Calculated properties

MoV2Ge (Ama2) was studied in mBEEF (remark: doubtful: it includes the strain energy of another functional's geometry), where its ΔHf equals -0.39 eV/atom.
Ti7AlN2 (Fm-3m) was studied in BEEF-vdW, where its ΔHf equals -0.81 eV/atom.
Within LDA, Co2Pt intermetallic (C2/m) (FM state) (remark: doubtful: it includes the strain energy of another functional's geometry) is found to have a ΔHf of -0.02 eV/atom.
RhNi6Au intermetallic (P4/mmm) was studied in PBEsol, where its ΔHf equals 0.05 eV/atom.